Mg3Rh2RuSn3 [P-62m], (10-10)-oriented surface, thickness t = 6.5 Å
functional: rMS-RPBEl
WF: 4.07 eV

I4PbTl2 [C2/m]
functional: PBEsol
shortest interatomic contact: 3.182 Å

AuInSr [Pnma], (010)-oriented surface, thickness t = 7.1 Å
functional: r²SCAN
DOS within ~0.2 eV of E_F: 0.782 states/eV per atom

NbCo4Ni [F-43m], neutral Nb-on-Ni antisite, 24-atom cell
functional: v2-sregTM
remark: doubtful
total magnetic moment per cell: 20.23 Bohr magnetons

BiCaO4Sb [C2/m]
functional: r²SCAN
average nearest-neighbor distance around Sb (CN = 3): 2.063 Å

alpha-V2O5 [Pmmn], (100) surface, 7.1 Å film
functional: r²SCAN
surface formation energy: 0.52 J m-2

C5MoSi3W [R3m], B dopant on a C site (next to 1 Mo and 3 Si), 1-in-20 replacement
functional: PBEsol
remark: doubtful: the average over energy may be far from the value at the Fermi level itself, and can even change the other way
DOS within ~0.4 eV of E_F: 0.348 states/eV per atom

Pd3PtZnCd [I4/mmm]
functional: LDA
DOS within ~0.4 eV of E_F: 0.739 states/eV per atom

Al2As2Ga3Sb3 [I-4m2], (100)-oriented surface, thickness t = 4.2 Å
functional: HSE06
mean nearest-neighbor separation: 2.496 Å
shortest interatomic contact: 2.385 Å

L12 NbRu3, Zr dopant on a Ru site, 1-in-24 replacement
functional: r2SCAN+rVV10
DOS within ~0.4 eV of E_F: 1.028 states/eV per atom

AgAuIn2Ni6 [Cm]
functional: TM
remark: doubtful: it includes the strain energy of another functional's geometry
formation enthalpy: 0.04 eV atom⁻¹

INZn2 [Pnma], (100)-oriented surface, thickness t = 9.5 Å
functional: r2SCAN+D3(BJ)-ATM
CBM depth below vacuum: 4.18 eV